Computed values

| compound | symmetry | functional | mean density of states in a window of roughly ±0.4 eV centred on EF [states/eV per atom] |
|---|---|---|---|
| orthorhombic Cu₁₀SrZr | Pmmm | r2SCAN | 0.520 |